MACE-MPA-0 (machine-learned potential) predicts that Nb2C (P-3m1) (+0.5% biaxial strain in the (0001) plane) has a cell volume per atom of 14.1 Å^3/atom.
r2SCAN gives PdTiSi₄ (Amm2) (remark: doubtful: it includes the strain energy of another functional's geometry) a formation energy from the elements of -0.10 eV per atom.
PBE predicts that Zn₃Ag₃Ge₂ (Pmm2) has a formation energy from the elements of 0.10 eV per atom.
HSE06 predicts that half-Heusler BiMgLi (F4̄3m) has a calculated electronic band gap of 1.09 eV. In the lab, it shows a band gap of 0.4 eV (antifluorite type).